compound	space group	theory	B_0 [GPa]	experiment
alpha-Ti	P6_3/mmc, No. 194	PET-OMAD-S (machine-learned potential)	109	bulk modulus 108 GPa (polycrystal, annealed, commercial purity)
fcc Ni	-	AM05	235	bulk modulus 186 GPa (fcc)
hexagonal ordered Ta0.8Nb0.2C	P-6m2, No. 187	r²SCAN	300	-
monoclinic CoCl2	C2/m, No. 12	rVV10	29	CoCl2 (R-3m): bulk modulus 22.9 GPa
trigonal CaAs2O6	P-31m, No. 162	GGA-PBE	116	-
cubic PbCdNa2	F-43m, No. 216	GGA-PBE	23	-
Co9Ag2Cu	Pm	EAM (force field)	153	-
cubic CdO	Fm-3m, No. 225	GGA-PBE	128	bulk modulus 148 GPa (monteponite, isothermal)